Calculated properties

With PBEsol, we obtain for the band of the Si-N stretch of NH bonded to Hf and Si (mixed with the motion of the slab's own bonds; one mode per cell) at the reacting site after the step N-H* + Hf(MeCp)2Me(OMe) → N-Hf(MeCp)2(OMe)* + CH4 on (0001)-oriented β-Si3N4 with 6.0 NH2 and 6.0 NH surface species per nm² (1.5 nm² cell) (remark: not checked against measurements; the product may have lower forms) an infrared intensity (per cell, field normal to the surface) of 120 km/mol.

Calculations on an O atom (bonded to 3 In; 3.90 Å from the defect) at interstitial H (charge -1; as a hydroxyl; nearest metals In at 2.5 Å, In at 2.8 Å, In at 2.8 Å, Ga at 2.8 Å and Zn at 2.9 Å) in a-In–Ga–Zn–O with cation ratio In:Ga:Zn = 10:1:1 with LAK on r²SCAN geometries (remark: such values missed their lab check; a learned potential made the glass; it may ionize in a larger cell; metals trap two of the electrons, and in HSE06 such forms are almost never as stable as charge +1; includes a lasting rearrangement of the glass) yield a quadrupole coupling C_Q of ¹⁷O of 4.07 MHz.

Calculations on RuI3 (Pmmn) with RPBE//rev-vdW-DF2 (remark: not checked against measurements) yield a harmonic enthalpy of formation at 298 K (from solid Ru and I2 gas at 1 bar) of -0.041 eV/atom.

With LAK on r²SCAN geometries, we obtain for an O atom (bonded to 1 In and 3 Zn; 2.93 Å from the defect) at interstitial H (charge -1; as a hydroxyl; nearest metals Zn at 2.4 Å, Zn at 2.5 Å, In at 2.6 Å, In at 2.6 Å and In at 2.8 Å) in amorphous In-Zn-O with In:Zn = 1:2 (remark: such values missed their lab check; a learned potential made the glass; it may ionize in a larger cell; metals trap two of the electrons, and in HSE06 such forms are almost never as stable as charge +1; includes a lasting rearrangement of the glass) a quadrupole coupling C_Q of ¹⁷O of 2.67 MHz.

Calculations on SrTiO3 with the perovskite structure (stress-free, space group I4/mcm, pseudocubic axes a ≤ b ≤ c) with LDA (remark: this method missed its lab check) yield a lattice constant a of 3.844 Å, a lattice constant b of 3.844 Å, a lattice constant c of 3.874 Å and a volume per formula unit of 57.23 Å³.

Calculations on the reaction MoO2Cl2 → MoOCl2* + O* at a full inhibitor layer of pyridine (bound by pyridine → pyridine*; 2.5 per nm²) on clean Ru(0001) (1.57 nm² cell, gas at 10 Pa) with transition-state theory on optB88-vdW//r²SCAN+rVV10 (remark: not checked against measurements; with estimated vibrations) yield a log10 of the rate constant of the reaction from the adsorbed state in s⁻¹ (400 °C) of -1.7.

Calculations on the second transition state in the aqueous cleavage of the Si-O bond of Si(OSiH3)2(CH3)-OSiH3 (a cluster model of a low-k organosilicate) by NH3 (3 further explicit waters, etchant at 1 mol/L, associative path; at this point: Si-O breaks) with B3LYP-D4/C-PCM yield a Si-O distance (bond to the leaving group) of 2.449 Å and a magnitude of the imaginary frequency of 115 cm-1.

Calculations on F_O in amorphous In-Zn oxide (In:Zn = 1:5) (at an O site originally bonded to Zn at 1.96 Å, Zn at 1.99 Å, Zn at 2.01 Å, Zn at 2.09 Å) with HSE06 (relaxed in HSE06) (remark: a learned potential made the glass; not checked against measurements; one site in one model) yield a reaction energy of filling the O vacancy (negative if favourable) (from ½F2, charge 0 when empty and +1 when filled, Fermi level at the conduction band minimum) of -4.41 eV and a reaction energy of filling the O vacancy (negative if favourable) (from ½F2, charge +2 when empty and +1 when filled, Fermi level at the conduction band minimum) of -3.84 eV.